Simulation summary

| Compound | Functional | Remark | Surface-diffusion hop rate per path, lowest-barrier direction, 25 °C [s⁻¹] | Surface-diffusion hop rate per path, lowest-barrier direction, 100 °C [s⁻¹] | Surface-diffusion hop rate per path, lowest-barrier direction, 250 °C [s⁻¹] | Surface-diffusion hop rate per path, lowest-barrier direction, 400 °C [s⁻¹] |
|---|---|---|---|---|---|---|
| isolated Ti adatom on Cu(100) | transition-state theory on RPBE with r²SCAN+rVV10's prefactor | the same calculation in r2SCAN+rVV10 missed its lab check on barriers | 100000 | 3.3e+06 | 1.8e+08 | 1.6e+09 |
| isolated Mo adatom on Ru(0001) covered with 0.25 ML of C | transition-state theory on r²SCAN+rVV10 | not checked against measurements; the added element's arrangement is assumed; the prefactor is assumed, and may be tenfold off | 1400 | 160000 | 3.5e+07 | 7.6e+08 |